Simulation summary

Al2SeS, sheet, on the lattice of Ga2SeS by GGA-PBEsol -> average nearest-neighbor distance 2.390 Å, distance between the outermost atomic planes 4.798 Å, avg. NN distance at the Al site (4 neighbors) 2.436 Å
willemite-II silicon nitride (#220), -4.5% equibiaxial strain in (110), other strain components zero by GGA-PBEsol -> average nearest-neighbor distance 1.695 Å, minimum first-shell distance around Si 1.692 Å, largest Si–ligand distance in the first coordination shell 1.713 Å
thiospinel CoNi2S4, +2.4% equibiaxial strain in (001), other strain components zero by GGA-PBEsol -> average nearest-neighbor distance 2.176 Å, minimum first-shell distance around Co 2.138 Å, largest Co–ligand distance in the first coordination shell 2.138 Å
orthorhombic magnesium silicon nitride, uniaxial ε_[100] = +2%, ε⊥ = 0 by GGA-PBE -> average nearest-neighbor distance 1.845 Å, minimum first-shell distance around N 1.750 Å, largest N–ligand distance in the first coordination shell 1.788 Å
Ti-W compound Ti3W4 (#69), uniaxial ε_[001] = +1.6%, ε⊥ = 0 by GGA-PBE -> average nearest-neighbor distance 2.753 Å, minimum first-shell distance around Ti 2.765 Å, largest Ti–ligand distance in the first coordination shell 3.422 Å
Ta2SiSe2, sheet, on the lattice of Ta2SiS2 by GGA-PBEsol -> average nearest-neighbor distance 2.537 Å, distance between the outermost atomic planes 6.219 Å, avg. NN distance at the Se site (3 neighbors) 2.625 Å
vanadium ruthenium cobalt silicide (V2RuCoSi2) (#31), under +3.6% shear between [010] and [001] by GGA-PBE -> average nearest-neighbor distance 2.381 Å, minimum first-shell distance around V 2.523 Å, largest V–ligand distance in the first coordination shell 2.922 Å
rubidium sulphide (#194), constrained to the K2S lattice by GGA-PBEsol -> average nearest-neighbor distance 3.162 Å, average distance from the Rb site to its first coordination shell 3.397 Å
LiNbO3-type magnesium metastannate, uniaxial ε_[0001] = -3%, ε⊥ = 0 by GGA-PBEsol -> average nearest-neighbor distance 2.020 Å, minimum first-shell distance around O 2.018 Å, largest O–ligand distance in the first coordination shell 2.151 Å
Mg4GeSiO8 (#12), constrained to the Mg4SnSiO8 lattice by GGA-PBE -> average nearest-neighbor distance 1.913 Å, avg. NN distance at the Ge site (6 neighbors) 1.982 Å
lead(II) selenide (#225), constrained to the PbS lattice by GGA-PBE -> average nearest-neighbor distance 3.004 Å, avg. NN distance at the Se site (6 neighbors) 3.004 Å
ordered Sn0.1Si0.4Ge0.5 (#44), +2% equibiaxial strain in (001), other strain components zero by r²SCAN -> average nearest-neighbor distance 2.449 Å, minimum first-shell distance around Si 2.425 Å, largest Si–ligand distance in the first coordination shell 2.462 Å
Ga2NP (#115), uniaxial ε_[100] = -3.6%, ε⊥ = 0 by GGA-PBE -> average nearest-neighbor distance 2.096 Å, minimum first-shell distance around P 2.280 Å, largest P–ligand distance in the first coordination shell 2.292 Å
Al2CS (#156), -2.4% equibiaxial strain in (11-20), other strain components zero by GGA-PBEsol -> average nearest-neighbor distance 2.011 Å, minimum first-shell distance around Al 1.888 Å, largest Al–ligand distance in the first coordination shell 1.992 Å
CoZnO2 (P1), on the lattice of MnZnO2 by GGA-PBE -> average nearest-neighbor distance 2.002 Å, avg. NN distance at the Co site (4 neighbors) 2.010 Å
cesium manganese iron sulfide (Cs2MnFeS4) (#44), -3% equibiaxial strain in (001), other strain components zero by GGA-PBE (remark: not the ground state) -> average nearest-neighbor distance 2.488 Å, minimum first-shell distance around Fe 2.205 Å, largest Fe–ligand distance in the first coordination shell 2.209 Å
Pt3Pd3GeSi2 (#189), +3.6% equibiaxial strain in (0001), other strain components zero by r²SCAN -> average nearest-neighbor distance 2.486 Å, minimum first-shell distance around Pd 2.587 Å, largest Pd–ligand distance in the first coordination shell 2.972 Å
barium chromium manganese oxide (Ba2CrMnO6) (#164), +2% equibiaxial strain in (0001), other strain components zero by GGA-PBE -> average nearest-neighbor distance 2.135 Å, minimum first-shell distance around Ba 2.962 Å, largest Ba–ligand distance in the first coordination shell 3.075 Å
SnGe2O6 (#15), +1% equibiaxial strain in (001), other strain components zero by GGA-PBEsol -> average nearest-neighbor distance 1.784 Å, minimum first-shell distance around Sn 1.995 Å, largest Sn–ligand distance in the first coordination shell 2.157 Å
molybdenum rhenium selenide (MoReSe4), ultrathin sheet by GGA-PBE -> average nearest-neighbor distance 2.526 Å, distance between the outermost atomic planes 3.576 Å, lattice parameter along the a axis 3.251 Å, length of lattice vector b 5.789 Å, avg. NN distance at the Se site (3 neighbors) 2.549 Å
Mg-Ag-Al compound MgAg2Al (#225), constrained to the MgAg2Cd lattice by GGA-PBE -> average nearest-neighbor distance 2.908 Å, avg. NN distance at the Al site (8 neighbors) 2.908 Å
Ir-Al compound IrAl (#221), constrained to the NiAl lattice by GGA-PBEsol -> average nearest-neighbor distance 2.479 Å, avg. NN distance at the Ir site (8 neighbors) 2.479 Å
CsScBr3 (P63/mmc), on the lattice of CsTiBr3 by GGA-PBEsol -> average nearest-neighbor distance 2.880 Å, avg. NN distance at the Sc site (8 neighbors) 2.745 Å
ordered Mo0.25W0.75Te2 (#6), uniaxial ε_[100] = -3.6%, ε⊥ = 0 by PBE+D3(BJ) -> average nearest-neighbor distance 2.729 Å, minimum first-shell distance around Te 2.708 Å, largest Te–ligand distance in the first coordination shell 2.788 Å